DFT results

crystal	space group	case	theory	result	lab value
CdB2I8	P-3m1, no. 164	-	PBE+D3(BJ)	density 4.294 g/cm³; mean distance to the nearest neighbour 2.315 Å; lattice constant a 7.602 Å; lattice constant c 8.879 Å; mean distance from the Cd site to its 6 nearest neighbours 3.053 Å	-
Nb3CN2	P-3m1, no. 164	-1.2% biaxial strain in the (0001) plane	PBEsol	density of states within about 0.2 eV of the Fermi level 0.435 states/eV per atom; energy relative to the unstrained cell 4.726 meV/atom; mean in-plane stress, positive in tension -5.773 GPa	-
Cd6HgSeTe6	Cm, no. 8	-	HSE06@PBE	calculated smallest direct gap 1.023 eV	-
ZnCl2	R-3m	-	PBE+D3(BJ)	lowest optical phonon at the zone centre (negative if imaginary) 119.6 cm⁻¹; mean electronic relative permittivity 3.562; long-wavelength refractive index (mean over directions) 1.887; birefringence (extraordinary less ordinary index) -0.192	ZnCl2 (α, I-42d): refractive index = 1.687 (at 589 nm, lower of two principal indices)